When AtBaHO (C2/m) is calculated with r²SCAN+D3(BJ), the static dielectric constant ε<sub>0</sub> is 7.2.
We ran DFT (r2SCAN) on CsBa2O6At (R-3) (on the lattice of RbBa2O6At) and found that its static dielectric constant ε<sub>0</sub> is 12.0.
When CdMgSSe<sub>2</sub>TeZn<sub>2</sub> (Pm) is calculated with DFT (PBEsol) (remark: doubtful), the static dielectric constant ε<sub>0</sub> is 10.1.
We ran DFT (PBEsol) on cesium thallium iridium chloride (Cs<sub>2</sub>TlIrCl<sub>6</sub>) (Fm-3m) and found that its static dielectric constant ε<sub>0</sub> is 10.9.
When Na<sub>2</sub>O<sub>4</sub>SiSr (I-42m) is calculated with DFT (PBEsol), the static dielectric constant ε<sub>0</sub> is 19.8.
When GeN<sub>4</sub>SiSr<sub>2</sub> (I-4) (in the Ca<sub>2</sub>GeSiN<sub>4</sub> lattice) is calculated with DFT (PBEsol), the static dielectric constant ε<sub>0</sub> is 12.2.
We ran DFT (PBEsol) on Ga2Se2Te (I41md) and found that its static dielectric constant ε<sub>0</sub> is 10.1.
We ran DFT (r2SCAN) on Ca<sub>6</sub>S<sub>5</sub>Se (C2/m) (at a pressure of 2 GPa) and found that its static dielectric constant ε<sub>0</sub> is 10.4.
We ran DFT (PBEsol) on B<sub>2</sub>BaCdO<sub>6</sub>Sr (Cm) and found that its static dielectric constant ε<sub>0</sub> is 13.3.
We ran r²SCAN+D3(BJ) on sodium zinc chloride (NaZnCl<sub>3</sub>) (Cmc2<sub>1</sub>) and found that its static dielectric constant ε<sub>0</sub> is 4.9.
We ran DFT (PBEsol) on GeMg<sub>2</sub>N<sub>4</sub>Sn (Pmn2<sub>1</sub>) (-1.5% axial strain in the [100] direction) and found that its static dielectric constant ε<sub>0</sub> is 9.8.
When lanthanum scandium silver fluoride (LaScAg<sub>2</sub>F<sub>8</sub>) (I4/mmm) is calculated with DFT (r2SCAN), the static dielectric constant ε<sub>0</sub> is 11.3.